Simulation summary

| Crystal | Space group | System | Functional | Remark | Result | experiment |
|---|---|---|---|---|---|---|
| PbS2 | #140 | (100) biaxial strain, ε = -1% | SevenNet-l3i5 (machine-learned potential) | - | ΔE vs. the undeformed cell 0.827 meV/atom; ⟨σ_∥⟩ (tension positive) -0.559 GPa | - |
| SnGeBi4Se8 | #12 | - | rev-vdW-DF2 | - | formation energy per atom -0.38 eV per atom | - |
| ZnSnO2 | P4/nmm | - | rev-vdW-DF2 | - | formation energy per atom -1.30 eV per atom | - |
| NaAu3S2 | C2/m | - | HSE06@PBE | - | calculated minimum direct band gap 1.920 eV | - |
| Co8NbTa3 | #160 | (0001) biaxial strain, ε = +1.5% | GGA-PBE | - | electronic density of states near the Fermi level (within about 0.4 eV) 1.522 states/eV per atom; spin polarisation of the electronic states near the Fermi level -11.89 %; maximum atom-resolved spin moment 0.487 Bohr magnetons; ΔE vs. the undeformed cell 7.606 meV/atom; ⟨σ_∥⟩ (tension positive) 6.432 GPa | - |
| Ni6CoPt | #123 | - | MACE-MPA-0 (machine-learned potential) | without LO-TO splitting | maximum zone-center phonon frequency (no LO-TO splitting) 254 cm-1 | - |
| Al2PSb | #123 | - | LDA | - | formation energy per atom -0.04 eV per atom | - |
| PdNi3 | #225 | - | GGA-PBE | - | electronic density of states near the Fermi level (within about 0.2 eV) 1.624 states/eV per atom; ⟨v_F⟩ 2.196 10⁵ m/s; spin polarisation of the electronic states near the Fermi level -74.89 %; maximum atom-resolved spin moment 0.738 Bohr magnetons | - |
| Ga4InAsSb4 | #160 | (0001) biaxial strain, ε = -1% | GGA-PBEsol | - | out-of-plane strain normal to (0001) 0.562 % | - |
| AgKTe | #129 | - | PET-MAD-S 1.6+D3(BJ) (machine-learned potential) | without LO-TO splitting | maximum zone-center phonon frequency (no LO-TO splitting) 140 cm-1 | - |
| γ-Si3N4 | Fd-3m | - | AM05 | - | calculated bandgap 3.25 eV | band gap = 5.05 eV (γ, spinel, direct) |
| Li5In3O4 | #12 | - | MACE-MPA-0 (machine-learned potential) | without LO-TO splitting | maximum zone-center phonon frequency (no LO-TO splitting) 708 cm-1 | - |
| ZnMgO2 | #1 | Cm ordering, 58% unlike pairs | GGA-PBE | - | ρ 4.117 g/cm^3; mean nearest-neighbour (NN) spacing 1.988 angstrom | - |
| o-HfO2 | #29 | - | GLLB-SC | - | average electron effective mass 2.26 m0 | - |
| Sc2YN3 | P-3m1 | - | r²SCAN | - | minimum optical phonon frequency ω_min at the Γ point (imaginary modes negative) 149.2 cm-1 | - |
| RuCo2Mn3Ge6 | #65 | - | PET-OMat-S (machine-learned potential) | - | minimum optical phonon frequency ω_min at the Γ point (imaginary modes negative) -113.3 cm-1 | - |
| Ni2Pt3IrFe2 | #47 | - | GGA-PBEsol | - | electronic density of states near the Fermi level (within about 0.2 eV) 0.875 states/eV per atom; spin polarisation of the electronic states near the Fermi level -17.71 %; maximum atom-resolved spin moment 3.016 Bohr magnetons | - |
| VTa2C3 | #71 | (001) biaxial strain, ε = -1.2% | LDA | - | electronic density of states near the Fermi level (within about 0.2 eV) 0.428 states/eV per atom | - |
| V2CGe MAX phase | - | same cell size and shape as Cr2CGe | r²SCAN | - | electronic density of states near the Fermi level (within about 0.2 eV) 0.563 states/eV per atom | - |
| Pb3Cd5Te8 | #8 | - | PBE+D3 | - | average electron effective mass 0.21 m0 | - |
| GaY3N4 | #156 | under an applied pressure of 4 GPa | LDA | doubtful: it relaxed to a cell whose proportions differ from the given one's by over 8% | volume 14.7 Å3/atom | - |
| sulvanite NbCu3Se4 | #215 | - | r²SCAN | - | volume 22.7 Å3/atom | - |
| Ca6Sb3Br2Cl | P31m | - | PBE+D3(BJ) | - | formation energy per atom -1.46 eV per atom | - |
| SnSi7 | Cm | +4.5% uniaxial strain along [100], other dimensions held | r²SCAN | - | mean nearest-neighbour (NN) spacing 2.411 angstrom; shortest bond length from Sn to its first coordination sphere 2.532 angstrom; maximum first-shell Sn–neighbour separation r_max 2.615 angstrom | - |